First-principles data

1. Sr4CrNb3O12 (space group Im-3m): r²SCAN+U field gradient's asymmetry (Nb) 0.00, quadrupole coupling size (Nb) 7.46 MHz, highest NQR line (Nb) 1.24 MHz
2. GaGeSb (space group P-3m1): r²SCAN+rVV10 field gradient's asymmetry (Sb) 0.00, quadrupole coupling size (Sb) 247 MHz, highest NQR line (Sb) 74.1 MHz
3. AgLiRb₂F₆ (space group Fm-3m): r²SCAN field gradient's asymmetry (Ag) 0.00, field gradient Vzz (F) 14.6 ×10²¹ V/m², field gradient's asymmetry (F) 0.00
4. CuPt₂TiLa (space group I-4m2): r²SCAN field gradient's asymmetry (Cu) 0.00, quadrupole coupling size (Cu) 13.7 MHz, highest NQR line (Cu) 6.87 MHz
5. spinel ZnLi₂Cl₄: r²SCAN field gradient's asymmetry (Cl) 0.00, quadrupole coupling size (Cl) 23.0 MHz, highest NQR line (Cl) 11.5 MHz
6. HfGa2Ge (space group I4/mmm): r²SCAN field gradient's asymmetry (Ge) 0.00, quadrupole coupling size (Ge) 97.4 MHz, highest NQR line (Ge) 16.2 MHz
7. Mn₂AgSe₄ (space group Fd-3m): r²SCAN field gradient's asymmetry (Se) 0.00
8. RuCsBr₆ (space group F-43m): r²SCAN+rVV10 field gradient's asymmetry (Br) 0.10, quadrupole coupling size (Br) 310 MHz, highest NQR line (Br) 155 MHz
9. Na6MnBr6Cl2 (space group Fm-3m): r²SCAN+U+rVV10 field gradient's asymmetry (Br) 0.00, quadrupole coupling size (Br) 51.9 MHz, highest NQR line (Br) 26.0 MHz, field gradient Vzz (Cl) 0.00 ×10²¹ V/m²
10. PtCa₃LiO₆ (space group R-3c): r²SCAN field gradient's asymmetry (O) 0.10, quadrupole coupling size (O) 6.39 MHz, highest NQR line (O) 1.91 MHz
11. BiMgBaSb (space group I4/mmm): r²SCAN+rVV10 field gradient's asymmetry (Bi) 0.00, quadrupole coupling size (Bi) 132 MHz, highest NQR line (Bi) 22.0 MHz, field gradient Vzz (Sb) -59.0 ×10²¹ V/m², field gradient's asymmetry (Sb) 0.23, quadrupole coupling size (Sb) 774 MHz
12. LaMn4P12 (space group Im-3): r²SCAN field gradient's asymmetry (P) 0.62